Q: What does r2SCAN+rVV10 give for NiGa2Sb3 [#44]?
A: The magnetic moment per atom is 0.00 μB per atom.

Q: What does r²SCAN give for MgTa2N4 [#91]?
A: The magnetic moment per atom is 0.00 μB per atom.

Q: What does r²SCAN give for LaCr2B3 [P-3m1]?
A: The magnetic moment per atom is 0.00 μB per atom.

Q: What does r²SCAN give for Mn2Au3Si [#11]?
A: The magnetic moment per atom is 0.00 μB per atom.

Q: What does r²SCAN give for MnCoGe2 [#31]?
A: The magnetic moment per atom is 0.72 μB per atom.

Q: What does PBEsol give for VNiRh4Ga2 [#123]?
A: The magnetic moment per atom is 0.00 μB per atom.

Q: What does r2SCAN+U give for Ni2HfO4 [#76]?
A: The magnetic moment per atom is 0.00 μB per atom.

Task: estimate the r²SCAN result for gallium(III) oxide [#15].
Answer: magnetic moment per atom 0.00 μB per atom